Computed values

At the SCAN level, Nb2AlLaO8 (P2, #3) (remark: doubtful) shows a mh* (harmonic average over directions) of 1.322 m_e.
According to N12, Hg2Zn2MgS3Se2 (C2, #5) has a mh* (harmonic average over directions) of 0.298 m_e.
At the PBEsol level, Cs2Br2Cl3F (P3m1, #156) (remark: doubtful) shows a mh* (harmonic average over directions) of 6.510 m_e.
At the r²SCAN+rVV10 level, AuAg2Na3C6 (C2/m, #12) shows a mh* (harmonic average over directions) of 0.843 m_e and an energy relative to the composition-weighted average of NaAgC2 and NaAuC2 in their P4/mmm forms of -2.413 meV per atom.
According to r²SCAN+D3(BJ), Sc4Se3Te3 (C2/m, #12) has a mh* (harmonic average over directions) of 0.333 m_e.
According to optB88-vdW, HgAuAgO4 (P-1, #2) has a mh* (harmonic average over directions) of 2.485 m_e.
According to PBEsol, Ir3Mn3Zr3Si2Ge (Imm2, #44) has a mh* (harmonic average over directions) of 0.319 m_e, a Hill-averaged shear modulus GH of 82.90 GPa, a VRH Young's modulus of 221.7 GPa, a maximum zone-centre vibrational frequency of the computational cell of 319.7 1/cm, an energy relative to the composition-weighted average of ZrMnIrGe and ZrMnIrSi in their F-43m forms of -0.815 meV per atom and a Poisson's ratio (Hill) of 0.337.
According to r²SCAN, AuAgRbCsSSe (P1, #1) (remark: doubtful: two programs disagree under PBEsol) has a mh* (harmonic average over directions) of 0.534 m_e.
At the HSE06 level, SnAuScS4 (Imma, #74) shows a mh* (harmonic average over directions) of 0.427 m_e.
According to r²SCAN, CaSr4S5 (I4/mmm, #139) has a mh* (harmonic average over directions) of 0.567 m_e.
At the HSE06+D3 level, Sr5BaS3I6 (Cm, #8) shows a mh* (harmonic average over directions) of 0.766 m_e and an energy relative to the composition-weighted average of Sr2SI2 and Ba2SI2 in their R-3m forms of 3.956 meV per atom.
At the PBEsol level, K4Ag2SbBi (Amm2) shows a mh* (harmonic average over directions) of 1.331 m_e, a Hill-averaged shear modulus GH of 9.35 GPa, a VRH Young's modulus of 23.98 GPa, a maximum zone-centre vibrational frequency of the computational cell of 186.1 1/cm, a Poisson's ratio (Hill) of 0.283 and an aggregate compressional wave velocity VP of 2.678 km/s.
At the LDA level, SrBaPBr (R3m, #160) (remark: doubtful) shows a mh* (harmonic average over directions) of 1.500 m_e.
According to rVV10, an atomically thin sheet of W2S3Te (C2/m, #12) (2-layer stack) has a mh* (harmonic average over directions) of 0.718 m_e.
At the EV93 level, an atomically thin sheet of SbSeCl (P21/m, #11) (3-layer stack) shows a mh* (harmonic average over directions) of 1.416 m_e.
At the PBEsol level, Ca6Li2NaN3Te3 (C2/m, #12) (remark: doubtful: the gap is so narrow that the bands may be inverted) shows a mh* (harmonic average over directions) of 0.335 m_e.
According to LDA, a sheet of AlAsSiS (P3m1) (2 layers) has a mh* (harmonic average over directions) of 0.180 m_e.
At the r²SCAN level, TiAgLiCs2Te4 (P2, #3) shows a mh* (harmonic average over directions) of 1.274 m_e.
According to SCAN+rVV10, Mg5SrSeS5 (P1, #1) has a mh* (harmonic average over directions) of 0.594 m_e.
According to r²SCAN, NiMn2O8 (P-3, #147) has a mh* (harmonic average over directions) of 1.567 m_e and a max. atomic spin moment ms of 1.496 Bohr magnetons.
At the r²SCAN level, Tl5Br4I (C2/m, #12) (remark: doubtful) shows a mh* (harmonic average over directions) of 0.441 m_e.
At the r²SCAN+D3(BJ) level, an atomically thin sheet of YBr3 (R-3, #148) (2-layer stack) shows a mh* (harmonic average over directions) of 3.929 m_e.
According to r²SCAN+rVV10, double perovskite CoFeLa2O6 (R-3, #148) (remark: doubtful) has a mh* (harmonic average over directions) of 3.131 m_e.
According to HSE06+D3, ScSeCl (Pmmn, #59) (remark: doubtful) has a mh* (harmonic average over directions) of 0.547 m_e.
At the PBEsol level, Sr3V2O8 (R-3m) (remark: doubtful) shows a mh* (harmonic average over directions) of 2.030 m_e.
According to HSE06+D3(BJ), InSbO3 (R-3) (remark: doubtful) has a mh* (harmonic average over directions) of 1.609 m_e.
At the optB88-vdW level, SnGe2Si5 (I-42m, #121) shows a mh* (harmonic average over directions) of 0.135 m_e and a 50th-percentile optical transition energy of 3.318 eV.
According to r²SCAN, an atomically thin sheet of Ga2In2S3Se has a mh* (harmonic average over directions) of 3.545 m_e.
At the r²SCAN level, SrPS4 (P-1, #2) shows a mh* (harmonic average over directions) of 0.903 m_e.
According to AK13, Hf4Se5S3 (Pm, #6) has a mh* (harmonic average over directions) of 0.400 m_e.
According to r²SCAN+D3(BJ), Cu2Ge3O8 (C2/m) (remark: not the ground state; doubtful) has a mh* (harmonic average over directions) of 1.920 m_e.
According to SCAN+rVV10, MgAs2O6 (P-31m) (remark: doubtful) has a mh* (harmonic average over directions) of 3.179 m_e.